{"compound": "Ti2NbMoS8", "space_group": "C2/m", "system": "under biaxial strain of +1% in the (100) plane", "method": "PBEsol", "calculated band gap [eV]": 0.00}
{"compound": "AuCuI2", "space_group": "P3m1", "method": "SCAN", "calculated smallest direct gap [eV]": 0.404}
{"compound": "InF3", "space_group": "R-3c", "system": "started as R-3c", "method": "LAK", "remark": "doubtful: it includes the strain energy of another functional's geometry", "formation energy [eV per atom]": -2.98, "lab value": "formation enthalpy -1189.9 kJ/mol (298 K)"}
{"compound": "ZrSnS2Se2", "system": "sheet", "method": "PBE", "mean distance to the nearest neighbour [Å]": 2.600, "height between the outermost atoms [Å]": 3.208, "lattice constant a [Å]": 3.734, "lattice constant b [Å]": 6.640, "mean distance from the Sn site to its 6 nearest neighbours [Å]": 2.687}
{"compound": "CdSnS2", "space_group": "R3m", "method": "rev-vdW-DF2", "formation energy [eV per atom]": -0.42}
{"compound": "Zn2SeTe", "space_group": "P3m1", "method": "LDA", "remark": "without LO-TO splitting", "highest zone-center phonon [cm⁻¹]": 223}
{"compound": "Li2HfO3", "space_group": "C2/m", "method": "LDA", "lowest optical phonon at the zone centre (negative if imaginary) [cm⁻¹]": 231.4, "mean electronic relative permittivity": 3.801, "long-wavelength refractive index (mean over directions)": 1.950}
{"compound": "Pd3Ni5Si8", "space_group": "Pm", "method": "MACE-MPA-0 (machine-learned potential)", "bulk modulus [GPa]": 157}
{"compound": "Pb2HfNbO6", "space_group": "P4/mmm", "system": "under biaxial strain of +2.25% in the (100) plane", "method": "PBE", "volume [Å³ per atom]": 14.4}
{"compound": "MgVAsO6", "space_group": "Cm", "system": "+0.75% [001] uniaxial strain", "method": "r2SCAN", "energy relative to the unstrained cell [meV/atom]": 0.176, "uniaxial stress, positive in tension [GPa]": 0.787}
{"compound": "ErPrMn4Co13", "space_group": "Cm", "method": "PBE", "lattice constant a [Å]": 9.537, "lattice constant b [Å]": 8.436, "lattice constant c [Å]": 6.308, "β of the conventional cell [°]": 100.1}
{"compound": "InGa2BN4", "space_group": "Cm", "system": "at 10 gigapascals", "method": "HSE06@PBE", "calculated smallest direct gap [eV]": 2.448}
{"compound": "Ni", "space_group": "I4/mmm", "method": "rSCAN", "largest spin moment on one atom [μB]": 0.232, "lab value": "Ni (fcc, Fm-3m): ordered moment 0.6 μB (for Ni, 0 K, neutron diffraction)"}
{"compound": "hexagonal Li3P", "method": "PBEsol", "calculated smallest direct gap [eV]": 2.037}
{"compound": "RbCsPtI6", "space_group": "F-43m", "method": "PBEsol", "electron effective mass [electron masses]": 0.30}
{"compound": "Nb5C6", "space_group": "P63/mcm", "system": "+3.6% shear deformation between [11-20] and [0001]", "method": "r2SCAN", "calculated band gap [eV]": 0.00}
{"compound": "Al2B2N3P", "space_group": "P-6m2", "method": "LDA", "remark": "doubtful: it includes the strain energy of another functional's geometry", "formation energy [eV per atom]": 0.95}
{"compound": "soda niter (NaNO3)", "system": "+1.5% biaxial strain in (0001), no Poisson relaxation", "method": "RPBE", "calculated band gap [eV]": 3.09}
{"compound": "Sn2S3Se", "space_group": "Pm", "system": "+3% biaxial strain in the (100) plane, other dimensions held", "method": "HSE06", "calculated band gap [eV]": 1.64}
{"compound": "Ga2PAs", "space_group": "P3m1", "method": "GFN1-xTB (tight binding)", "volume [Å³ per atom]": 23.2}
{"compound": "HfGe3O8", "space_group": "P2/m", "method": "PBE", "formation energy [eV per atom]": -2.05}
{"compound": "SnCdSeTe", "space_group": "P4mm", "method": "PET-OMat-S (machine-learned potential)", "volume [Å³ per atom]": 29.0}
{"compound": "MnZnAsF", "space_group": "P3m1", "system": "at 6 gigapascals", "method": "PBEsol", "magnetic moment [μB per atom]": 1.12}
{"compound": "MgCuF4", "space_group": "Cmmm", "system": "with the lattice vectors of MgMnF4", "method": "PBE", "density of states within about 0.2 eV of the Fermi level [states/eV per atom]": 0.606, "spin polarisation near the Fermi level [%]": -100, "largest spin moment on one atom [μB]": 0.742}